Crystal & Case & Functional & Remark & Activation energy of non-dissociative desorption at 250 °C (Arrhenius) [eV] & log10[k$_{des}$,mol (s⁻¹)] at 150 °C & log10[k$_{des}$,mol (s⁻¹)] at 250 °C \\
\hline
amorphous SiO$_2$ with 4.1 OH per 100 Å² of surface & dicarbonyl(cyclopentadienyl)cobalt adsorbed on a full inhibitor layer of (dimethylamino)trimethylsilane (bound by SiMe3(NMe2) + H* → SiC3H9* + C2H7N; 2.8 per nm²), less one molecule per cell,, 1.45 nm² surface unit cell & transition-state theory on rev-vdW-DF2//r2SCAN+rVV10 & not checked against measurements; one patch of a glass that a learned potential made; the slab has a lower form; with estimated vibrations & 0.47 & 11.5 & 12.6 \\